At the r²SCAN level, Sc₅Ge₃ (P6₃/mcm, no. 193) shows an average net Bader charge per Sc atom of 1.37 e and an average net Bader charge per Ge atom of -2.21 e.